Ir adatom on Ir(1 ML)/Cu(111), pseudomorphic; transition-state theory on r2SCAN+rVV10 (remark: not checked against measurements; the adatom is partly embedded, or the surface buckles under it; the added element's arrangement is assumed; the prefactor is assumed, and may be tenfold off); jump rate per path along the easiest diffusion direction at 25 °C 2.4e+08 s⁻¹; jump rate per path along the easiest diffusion direction at 100 °C 2.3e+09 s⁻¹; jump rate per path along the easiest diffusion direction at 250 °C 3.3e+10 s⁻¹; jump rate per path along the easiest diffusion direction at 400 °C 1.6e+11 s⁻¹
the gas-phase ion-pair formation e⁻ + GeI4 → GeI3⁺ + I⁻ + e⁻; B2GP-PLYP-D3(BJ)//ωB97X-D3(BJ) (remark: not checked against measurements); E_th (thermochemical, 0 K) 6.94 eV
the gas-phase protolysis TaI5 + N2H4 → Ta(NH2NH)I4 + HI; PBE0-D3(BJ)//ωB97X-D3(BJ) (remark: the same calculation in ωB97M-V missed its lab check on activation energies); ΔH_TS (298 K, singlet, step 2 of 2, vs. separated reactants) -57.1 kJ/mol
SiO2 (amorphous, dried, strained and exposed Si, free OH: 1.4/nm²), surface O atom (bonded to 3 Si; 3.7 Å below the adsorbate-free surface's top heavy atom) beside reacted SiPh(OMe)3 (split into C8H11O2Si (on O) and CH3O (on Si)), coverage 0.69 per nm²; r2SCAN on r2SCAN+rVV10 geometries (remark: one small patch, and a learned potential made the glass; the surface is metastable, as it has a lower form; other products may be lower); Q_Bader of O (ground state) -1.66 e; Q_Bader of O (final state, incl. core-hole charge) -0.98 e